- Cd2SiO4 (space group Pnma): HSE06 theoretical minimum direct energy gap 3.42 eV
- CuSn (space group No. 198): r2SCAN+rVV10 formation energy from the elements 0.28 eV atom⁻¹
- Nb$_2$C (space group No. 227): r2SCAN V/N 14.2 Å³ per atom
- Ta3Rh (space group Pm-3n), (100) surface: PBEsol E$_{surf}$ 3.08 J m⁻²
- W$_2$CuAl$_5$ (space group No. 123): r2SCAN formation energy from the elements -0.17 eV atom⁻¹
- BaTm$_2$Se$_4$ (space group No. 62): r2SCAN (remark: 4f levels left out) theoretical band gap 1.76 eV
- Ba7Sr5Mo4N16 (space group P21), (100) surface: r2SCAN E$_{surf}$ 0.72 J m⁻²
- Ca3Ta2O8 (space group I41/a): the study of doping limits (r2SCAN, against HSE06's band edges) n-type doping limit below the CBM 0.73 eV, p-type dopability limit above the valence band edge 2.09 eV
- La$_3$Ni$_2$Si$_3$(0 1 0) slab (space group No. 63), without spin polarization: r2SCAN E$_{surf}$ 0.60 J m⁻²
- Li$_2$Ba$_4$Cd$_3$As$_6$ (space group No. 63): DD-RSH-CAM with spin-orbit coupling theoretical band gap 0.98 eV
- Ti$_5$MoN$_6$(1 3 1) slab (space group No. 12): r2SCAN E$_{surf}$ 1.39 J m⁻²
- LaPdPt$_3$B(0001) slab (space group No. 191): the study of adsorption in the RPA (on RPBE's orbitals and structures) ΔE$_{RPA}$(top − best non-top site) for CO -0.08 eV
- Ba$_2$MgAl$_7$(1 0 1) slab (space group No. 21): r2SCAN+rVV10 E$_{surf}$ 0.94 J m⁻²
- Zr$_2$Zn(1 1 0) slab (space group No. 139): r2SCAN work function φ 4.12 eV
- AsS$_2$ (space group No. 4), Mo at the As position ($\mathrm{Mo_{As}}$): r2SCAN+rVV10, against HSE06's band edges position of the defect's donor level below E$_{CBM}$ 1.28 eV, energy of the defect's acceptor level (E$_{VBM}$ = 0) 1.29 eV, distance of the deepest charge transition level from the closer band edge 0.78 eV
- Hf$_2$Sn(2 1 0) slab (space group No. 62): r2SCAN r2SCAN molecular adsorption energy of H$_2$O -0.90 eV